Calculated properties

1. amorphous In-Ga-Zn oxide (In:Ga:Zn = 1:1:2), O vacancy holding two H (charge +1; as H2; the missing O was bonded to 2 In and 2 Zn; nearest metals In at 2.1 Å, Zn at 2.3 Å, In at 2.6 Å, Zn at 3.0 Å and Ga at 3.4 Å): HSE06 on r²SCAN geometries (remark: not checked against measurements; a learned potential made the glass; it may ionize in a larger cell; this form is never the stable one in HSE06) standard deviation of the whole ESR pattern from In, Ga and H hyperfine splittings 598.1 mT, standard deviation of the whole ESR pattern from In, Ga and H hyperfine splittings (without the nucleus that adds most) 24.8 mT, participation ratio of the spin (as a share of a cell of about 160 atoms) 0.027
2. the aqueous cleavage of the Si-B bond of SiH2(OH)-BH3⁻ (a cluster model of boron-doped silicon) by HF, 3 further explicit waters, etchant at 1 mol/L, direct path with no adduct: ωB97M-V/SMD//B3LYP-D4 (remark: this method missed its lab check) electronic energy of the reactant complex relative to the separated reactants -33.0 kJ/mol, electronic energy of the first transition state relative to the separated reactants (H transfer) 31.7 kJ/mol, electronic energy of the intermediate relative to the separated reactants (with the bond whole) -36.0 kJ/mol, electronic energy of the product complex relative to the separated reactants -140.8 kJ/mol
3. amorphous In-Zn mixed oxide with a molar In-to-Zn ratio of 1:1, O atom (neighbours Zn at 2.01 Å (which has 4 O), Zn at 2.05 Å (4 O), In at 2.18 Å (6 O), In at 2.19 Å (6 O)), quenched sample no. 1, free of defects: LAK ΔSCF on r²SCAN geometries (remark: not checked against measurements; a learned potential made the glass) core-level O 1s binding-energy shift (relative to its element's mean in the defect-free film) -0.25 eV
4. the aqueous cleavage of the Ge-Si bond of Ge(SiH3)3-SiH3 (a cluster model of SiGe) by HF, 3 further explicit waters, etchant at 1 mol/L, direct path with no adduct: PBE0-D3(BJ)/SMD//B3LYP-D4 (remark: this method missed its lab check; ωB97M-V's barriers for Ge and SiGe are far above those from measured etch rates) Gibbs energy barrier at 25 °C (largest rise from the reactants or any minimum reached first) 202.5 kJ/mol, log10 of the Eyring rate per bond in s⁻¹ (25 °C, 1 mol/L of etchant) -22.7
5. the third transition state in the aqueous cleavage of the Si-N bond of SiF3-N(SiH3)2 (a cluster model of silicon nitride) by HF, 3 further explicit waters, etchant at 1 mol/L, associative path; at this point: Si-O forms: ωB97M-V/SMD//B3LYP-D4 Si-N Wiberg bond order (bond to the leaving group) 0.48, intrinsic atomic orbital charge on the central Si 2.03 e, intrinsic atomic orbital charge on the leaving N -1.11 e, Si-O Wiberg bond order (forming bond) 0.06
6. (10-10) surface of α (corundum, R-3c) Al2O3, with water at a chemical potential of -1.5 eV from a free molecule's energy at 0 K, lowest termination found: r²SCAN+rVV10 (remark: this method missed its lab check) surface energy 2.02 J/m²
7. CF₂ adsorbed at aminated monoclinic HfO₂(001) (bridging NH₂: 3.8 nm⁻², bridging OH: 3.8 nm⁻²), non-dissociative adsorption, θ = 0.95 nm⁻²: r²SCAN+rVV10 (remark: the surface is metastable, as it has a lower form; at best metastable, as a reacted form is lower in r2SCAN+rVV10; a bond of the surface opens) shortest bond from adsorbate C to surface Hf 2.29 Å, shortest bond from adsorbate C to surface N 1.50 Å, largest change in C-F bond length on adsorption 0.084 Å
8. amorphous Ga-Zn oxide (Ga:Zn = 1:5), Zn atom (bonded to 4 O; 3.55 Å from the defect) at an O vacancy (charge 0; the missing O was bonded to 1 Ga and 3 Zn; nearest metals Zn at 1.3 Å, Zn at 1.6 Å, Zn at 1.8 Å, Ga at 2.3 Å and Zn at 3.3 Å): DFT-r2SCAN (remark: not checked against measurements; a learned potential made the glass; with the core hole its sign may differ) initial-state Zn 1s binding-energy shift (relative to its element's mean in the defect-free film) -0.21 eV, initial-state Zn 1s binding-energy shift (relative to the same atom without the defect) -0.21 eV
9. SiH₄/β-Si₃N₄(101̄0) adsorption system with site densities of 4.5 per nm² for NH₂ and 4.5 per nm² for NH, non-dissociative adsorption, θ = 0.76 nm⁻²: ωB97M-V//r²SCAN+rVV10 (remark: not checked against measurements) adsorption energy (negative if bound) -0.33 eV
10. zinc-blende gallium antimonide in F4̄3m, B atom occupying a Ga lattice site (B_Ga), neutral charge state, defect density 1×10²⁰ cm⁻³: PBEsol (partly with r²SCAN force constants) + T-matrix and Boltzmann transport (remark: the same calculation in r2SCAN missed its lab check; the host's gap nearly or wholly closes in this functional) reduction of the lattice thermal conductivity at 300 K 30 %, added thermal resistivity at 300 K 14 m K/kW
11. amorphous In-Zn mixed oxide with a molar In-to-Zn ratio of 1:2, Zn atom (bonded to 5 O; 3.36 Å from the defect) at an O vacancy (charge +2; the missing O was bonded to 3 In and 2 Zn; nearest metals Zn at 2.2 Å, In at 2.4 Å, In at 2.4 Å, Zn at 2.4 Å and In at 2.6 Å): HSE06 on r²SCAN geometries (remark: such values missed their lab check; a learned potential made the glass) quadrupole coupling C_Q of ⁶⁷Zn 17.1 MHz
12. an isolated pair of neutral As and Se atoms, lowest electronic state found, classical scattering by the repulsive part of the potential, by centre-of-mass energy: scalar-relativistic PBE0 (remark: not checked against measurements) momentum-transfer cross section (at 100 eV) 4.06 Å², momentum-transfer cross section (at 300 eV) 2.50 Å², momentum-transfer cross section (at 1000 eV) 1.39 Å², momentum-transfer cross section (at 3000 eV) 0.723 Å²
13. amorphous Ga-Zn mixed oxide with a molar Ga-to-Zn ratio of 2:1, Ga atom (with a share of the trapped electrons; neighbours O at 1.88, 1.89 and 1.92 Å; nearest metal Ga at 2.41 Å; 4.38 Å from the defect) at interstitial H (charge -1; as a hydroxyl; nearest metals Ga at 2.5 Å, Ga at 2.5 Å, Zn at 2.9 Å, Ga at 3.0 Å and Ga at 3.2 Å): DFT-r2SCAN (remark: not checked against measurements; a learned potential made the glass; metals trap two of the electrons, and in HSE06 such forms are almost never as stable as charge +1; includes a lasting rearrangement of the glass; without the cell's charged background, about 0.2 eV higher per unit of positive charge; with the core hole its sign may differ) initial-state Ga 1s binding-energy shift (relative to its element's mean in the defect-free film) -0.30 eV, initial-state Ga 1s binding-energy shift (relative to the same atom without the defect) -0.60 eV
14. cleavage of the Ge–S bond by H₃PO₄ in water for the GeH₂(OH)-SGeH₃ cluster model of GeS₂, with 3 extra water molecules treated explicitly, 1 mol L⁻¹ etchant, direct pathway involving no adduct: r²SCAN-D4/SMD//B3LYP-D4 (remark: this method missed its lab check) Gibbs energy barrier at 25 °C (largest rise from the reactants or any minimum reached first) 68.9 kJ/mol, log10 of the Eyring rate per bond in s⁻¹ (25 °C, 1 mol/L of etchant) 0.7
15. bare W(110) slab, octylphosphonic acid adsorbed, in-plane cell area 1.48 nm²: rev-vdW-DF2//r²SCAN+rVV10 (remark: this method missed its lab check on desorption; crowded by its periodic images) molecular adsorption energy (negative if bound) -2.14 eV
16. amorphous In-Ga mixed oxide with a molar In-to-Ga ratio of 1:5, In atom (neighbours O at 2.06, 2.09, 2.16, 2.17, 2.27 and 2.29 Å; nearest metal Ga at 2.92 Å; 6.08 Å from the defect) at an O vacancy holding one H (charge 0; as H on metal; the missing O was bonded to 3 Ga; nearest metals Ga at 1.8 Å, Ga at 2.1 Å, Ga at 2.3 Å, Ga at 3.2 Å and Ga at 3.3 Å): DFT-r2SCAN (remark: not checked against measurements; a learned potential made the glass; it may ionize in a larger cell; this method's Ga and In couplings were 30 to 70% too small in two measured radicals; the isotropic part lacks core polarization; this form is never the stable one in HSE06) isotropic ¹¹⁵In hyperfine coupling 67.1 MHz, principal ¹¹⁵In hyperfine value (smallest in size) 66.2 MHz, principal ¹¹⁵In hyperfine value (middle in size) 66.6 MHz, principal ¹¹⁵In hyperfine value (largest in size) 68.7 MHz